r2SCAN+rVV10 gives zinc-blende MnSe (F-43m, cubic) a shear modulus of 14 GPa and a Young's modulus of 39 GPa.
r²SCAN gives Cs2MnF5 (P4/mmm, tetragonal) a shear modulus of 13 GPa and a Young's modulus of 33 GPa.
r²SCAN predicts that Cs2UO4 (I4/mmm, tetragonal) has a shear modulus of 24 GPa and a Young's modulus of 63 GPa.
In the lab, ZrO2 (phase not stated) shows a shear modulus of 95 GPa (ceramic, 298 K, dense, CaO-stabilised) and a Young's modulus of 210 GPa (ceramic, sintered). r²SCAN gives anatase-type ZrO2 a shear modulus of 40 GPa and a Young's modulus of 111 GPa.
r²SCAN gives Cu3Au-type Pt3Pb a shear modulus of 47 GPa and a Young's modulus of 130 GPa.
r2SCAN+rVV10 predicts that antiperovskite Ca3PbO (Pm-3m, cubic) has a shear modulus of 52.1 GPa and a Young's modulus of 121 GPa.
r²SCAN gives Ag2O3 (Fdd2, orthorhombic) a shear modulus of 39 GPa and a Young's modulus of 102 GPa.
r2SCAN+U gives U4O11 (C2/m) a shear modulus of 44 GPa and a Young's modulus of 119 GPa.
r²SCAN gives BaGdAuSe3 (Cmcm) a shear modulus of 23 GPa and a Young's modulus of 60 GPa.
GGA-PBE predicts that Tb2Pt3AuGe2 (P2_1, monoclinic) (non-spin-polarized) has a shear modulus of 21 GPa and a Young's modulus of 61 GPa.
r²SCAN predicts that Ce6YTh (I4mm, tetragonal) (non-spin-polarized) has a shear modulus of 28.5 GPa and a Young's modulus of 67.9 GPa.
r²SCAN gives Li4Ca3F10 (Immm, orthorhombic) a shear modulus of 35 GPa and a Young's modulus of 88.2 GPa.
r²SCAN predicts that VCrPtGa (F-43m) has a shear modulus of 49 GPa and a Young's modulus of 131 GPa.
r2SCAN+U gives FeAl3O6 (Pna2_1, orthorhombic) a shear modulus of 100.4 GPa and a Young's modulus of 260 GPa.
r²SCAN gives MgP2N4 (I-4) a shear modulus of 95 GPa and a Young's modulus of 237 GPa.
r2SCAN+U gives inverse trirutile Cr2WO6 a shear modulus of 114.9 GPa and a Young's modulus of 296 GPa.